First-principles data

Q: What does r2SCAN ΔSCF on r2SCAN+rVV10 geometries give for an O atom (in CO; bonded to C) of reacted tricarbonyl(2,3-dimethylbutadiene)ruthenium (split into C8H10O2Ru (on Mo and O) and CO (on Mo)) on Mo(110) with half a monolayer of O adsorbed at three-fold hollows in a (2×1) pattern (adsorption density 0.89 nm⁻²) (remark: not checked against measurements; other products may be lower)?
A: The O 1s core-electron binding energy shift (ΔCEBE) relative to O attached to C in an isolated Ru(dmbd)(CO)3 molecule, after adding the adsorbate-free slab's work function is -2.71 eV, the initial-state part of the O 1s shift (relative to O bonded to C in gaseous Ru(dmbd)(CO)3, after adding the adsorbate-free surface's work function) is 0.25 eV and the final-state (screening) part of the O 1s shift (relative to O bonded to C in gaseous Ru(dmbd)(CO)3, after adding the adsorbate-free surface's work function) is -2.96 eV.

Task: estimate the transition-state theory on r2SCAN+rVV10 result for RuO4 adsorbed on a full inhibitor layer of 2,2,6,6-tetramethyl-3,5-heptanedione (enol) (bound by Hthd + OH* → C11H19O2* + H2O; 1.4 per nm²), less one molecule per cell, on amorphous SiO2 film surface with an areal OH density of 4.1/nm² (A = 1.45 nm² per cell) (remark: not checked against measurements; one patch of a glass that a learned potential made; the slab has a lower form; with estimated vibrations).
Answer: Arrhenius activation energy of molecular desorption at 250 °C 0.50 eV, lg(A/s⁻¹) for desorption of the undissociated molecule, T = 250 °C 15.4, log10 k_des (k_des in s⁻¹) for desorption of the intact molecule at 150 °C 9.5, log10 k_des (k_des in s⁻¹) for desorption of the intact molecule at 250 °C 10.6 and log10 k_des (k_des in s⁻¹) for desorption of the intact molecule at 350 °C 11.4

Q: What does RPBE//rev-vdW-DF2 give for the reaction Si2H6* → 2 SiH3* on Si-terminated tetragonal WSi2(112) (remark: not checked against measurements)?
A: The reaction energy at infinite separation of the adsorbed species is -1.43 eV.

Q: What does LAK on r2SCAN geometries give for an O atom (bonded to 1 In, 1 Ga and 1 Zn; 2.33 Å from the defect) at interstitial H (charge -1; as a hydroxyl; nearest metals Zn at 2.4 Å, Zn at 2.4 Å, Ga at 2.7 Å, In at 3.0 Å and Zn at 3.4 Å) in a-InGaZnO4 (low density, 5.24 g/cc) (remark: such values missed their lab check; a learned potential made the glass; metals trap two of the electrons, and in HSE06 such forms are almost never as stable as charge +1; includes a lasting rearrangement of the glass)?
A: The C_Q (e²qQ/h) of ¹⁷O is -3.98 MHz.

Q: What does DFT-HSE06 give for N_i in c-In2O3 (charge +1, spin 1, about C1 symmetry, nucleus: O with 4 In at 2.16 to 2.26 Å, 2.78 Å from the atom with the most spin)?
A: The ¹⁷O Fermi contact term is -6.70 MHz, the oxygen-17 anisotropic hyperfine constant b, defined by A∥ = a + 2b is -2.20 MHz, the CQ(¹⁷O) is 2.10 MHz, the quadrupole asymmetry parameter is 0.39, the atomic spin population (Voronoi partitioning) is 0.039 electrons and the local s-channel spin population (PAW-sphere projection) is 0.002 electrons.

Task: estimate the r2SCAN+rVV10 result for wurtzite Al0.75Sc0.25N with As on 8.33% of the anion sites (stress-free, one quasi-random Al36Sc12N44As4 cell).
Answer: (Z*11 + Z*22)/2 of Al, mean, with axis 3 along c 2.66 e, mean Z*∥(Al), parallel to c 2.70 e, (Z*11 + Z*22)/2 of Sc, mean, with axis 3 along c 3.07 e, mean Z*∥(Sc), parallel to c 3.68 e, (Z*11 + Z*22)/2 of N, mean, with axis 3 along c -2.82 e and mean Z*∥(N), parallel to c -2.97 e

Task: estimate the a collision-limit estimate on ωB97M(2)//PBE0-D3(BJ) result for the gas-phase reaction As(SiMe3)Cl2 → AsCl2 + SiMe3 (remark: not checked against measurements).
Answer: log₁₀ of the upper-bound high-pressure-limit rate coefficient in s⁻¹ at 200 °C -10.9, log₁₀ of the upper-bound high-pressure-limit rate coefficient in s⁻¹ at 300 °C -5.7 and log₁₀ of the upper-bound high-pressure-limit rate coefficient in s⁻¹ at 400 °C -2.0

Q: What does LDA + Landauer transport give for Mn impurity at the hcp Ru (10-13)[1-210] symmetric tilt GB (substitutional solute on the Ru site, 1.5 atoms nm⁻²) (remark: the same calculation in r2SCAN missed its lab check on pure metals' clean boundaries; the functionals differ widely on the added resistance; what a magnetic solute adds depends strongly on the functional; may not be converged)?
A: The change in specific resistance relative to the clean grain boundary is 0.016 fΩ m², the area-normalized resistance is 0.335 fΩ m², the 1 − T̄ (T̄ = mean electron transmission probability) is 37.1 % and the area-normalized Landauer conductance is 1.107 ×10¹⁵ S/m².